Crystal  Space group  System  Functional  Remark  Result
ordered AlP0.75As0.25  P-4m2  with the lattice vectors of Ga4P3As  DFT (PBEsol)  -  mean nearest-neighbour (NN) spacing 2.370 angstrom; average distance from the Al site to its 4 nearest neighbors 2.378 angstrom
antifluorite sodium selenide  Fm-3m  +3% axial strain along [001] at fixed cross-section  DFT (PBEsol)  -  mean nearest-neighbour (NN) spacing 2.962 angstrom; minimum first-shell coordination distance d_min of Na 2.962 angstrom; longest center-to-vertex distance in the Na coordination polyhedron 2.962 angstrom
NbMoN2  Imm2  on the lattice of WMoN2  DFT (PBEsol)  -  mean nearest-neighbour (NN) spacing 2.169 angstrom; average distance from the Nb site to its 6 nearest neighbors 2.174 angstrom
MgO  Fm-3m  +2.25% shear strain between [001] and [110]  DFT (PBEsol)  -  mean nearest-neighbour (NN) spacing 2.108 angstrom; minimum first-shell coordination distance d_min of O 2.108 angstrom; longest center-to-vertex distance in the O coordination polyhedron 2.108 angstrom
LiGaO2 (lithium gallium oxide)  I41/amd  with the lattice vectors of LiInO2  DFT (PBEsol)  -  mean nearest-neighbour (NN) spacing 2.019 angstrom; average distance from the Ga site to its 6 nearest neighbors 2.115 angstrom
LuRbSe2  R-3m  with the lattice vectors of RbLuS2  DFT (PBEsol)  -  mean nearest-neighbour (NN) spacing 2.854 angstrom; average distance from the Se site to its 3 nearest neighbors 2.741 angstrom
NiSb  P63/mmc  on the lattice of NiAs  DFT (PBEsol)  -  mean nearest-neighbour (NN) spacing 2.418 angstrom; average distance from the Sb site to its 6 nearest neighbors 2.418 angstrom
LaAlGe (lanthanum aluminum germanide)  I41md  under biaxial strain of +3.6% in the (001) plane, other dimensions fixed  DFT (PBEsol)  -  mean nearest-neighbour (NN) spacing 2.754 angstrom; minimum first-shell coordination distance d_min of Al 2.484 angstrom; longest center-to-vertex distance in the Al coordination polyhedron 2.535 angstrom
Ta2AgAl5  P4/mmm  on the lattice of Ta2CuAl5  r2SCAN meta-GGA  -  mean nearest-neighbour (NN) spacing 2.690 angstrom; average distance from the Ag site to its 12 nearest neighbors 2.796 angstrom
hcp Zn  P63/mmc  +3.6% uniaxial strain along [11-20], other dimensions held  DFT (PBEsol)  doubtful: the k-mesh, or the interpolation on it, may be too coarse  mean nearest-neighbour (NN) spacing 2.661 angstrom; minimum first-shell coordination distance d_min of Zn 2.661 angstrom; longest center-to-vertex distance in the Zn coordination polyhedron 2.808 angstrom
Zn5Ca  P6/mmm  with the lattice vectors of CaCu5  DFT (PBEsol)  -  mean nearest-neighbour (NN) spacing 2.535 angstrom; mean first-shell distance at the Zn site 2.478 angstrom
ScAs (scandium arsenide)  Fm-3m  with the lattice vectors of ScP  DFT (PBEsol)  -  mean nearest-neighbour (NN) spacing 2.625 angstrom; average distance from the As site to its 6 nearest neighbors 2.625 angstrom
ordered Sc0.5Al0.5N  R-3m  +2.25% shear, axes [0001] and [11-20]  DFT (PBEsol)  -  mean nearest-neighbour (NN) spacing 2.089 angstrom; minimum first-shell coordination distance d_min of Sc 2.173 angstrom; longest center-to-vertex distance in the Sc coordination polyhedron 2.205 angstrom
TlLuSe2  R-3m  with the lattice vectors of ScTlSe2  r2SCAN meta-GGA  -  mean nearest-neighbour (NN) spacing 2.892 angstrom; average distance from the Lu site to its 6 nearest neighbors 2.781 angstrom
CaMgSi2O6 (calcium magnesium metasilicate)  R-3  with the lattice vectors of CaMgC2O6  DFT (PBEsol)  -  mean nearest-neighbour (NN) spacing 1.829 angstrom; average distance from the Si site to its 3 nearest neighbors 1.751 angstrom
ordered AlP0.5As0.5  P-4m2  under biaxial strain of +4.5% in the (001) plane, other dimensions fixed  DFT (PBEsol)  -  mean nearest-neighbour (NN) spacing 2.472 angstrom; minimum first-shell coordination distance d_min of P 2.458 angstrom; longest center-to-vertex distance in the P coordination polyhedron 2.458 angstrom